Computed values

| crystal | space group | system | method | result |
|---|---|---|---|---|
| AuCCrSc₂ | Cmmm | moments aligned in the same direction | mBEEF | mean density of states in a window of roughly ±0.4 eV centred on EF 0.511 states/eV per atom; electron spin polarization in an energy window around EF -3.40 %; largest on-site spin moment 2.753 μB |
| Cr₆Ta₇ | R3̄m | - | PBEsol | mean density of states in a window of roughly ±0.4 eV centred on EF 0.866 states/eV per atom |